DFT results

PET-OMAD-S (machine-learned potential) predicts that HfZrTi2N4 (R3m) (+3% biaxial strain parallel to (0001)) has an energy relative to the unstrained cell of 22.11 meV/atom and a mean in-plane stress, positive in tension of 11.11 GPa.